Ba₃Zn₂O₅ [Fmm2] | r2SCAN | net spin moment: 0.00 Bohr magnetons per atom
Ca₃SiSe₅ [Pmn2₁] | r2SCAN | net spin moment: 0.00 Bohr magnetons per atom